| Compound | System | Theory | Electronic energy of the S = 3/2 state relative to the S = 1/2 state [eV] |
|---|---|---|---|
| gaseous MnCp(C2H4)(CO)2⁻ | doublet, in loosely held pieces, anion of: dicarbonyl(cyclopentadienyl)(ethylene)manganese | ωB97M-V//ωB97X-D3(BJ) | 0.31 |